Calculated properties

Compound & Space group & Theory & Remark & Hole mass (harmonic mean over directions) [m_e] \\
\hline
La2GeI2 & R-3m & r²SCAN+rVV10 & doubtful & 0.856 \\